Calculated properties

B3 ZnO
functional: PBE0@PBE
theoretical smallest direct gap: 3.160 eV
measured: band gap 3.27 eV (zinc blende)

calcite-type InBO<sub>3</sub>
functional: DFT (PBEsol)
theoretical smallest direct gap: 3.266 eV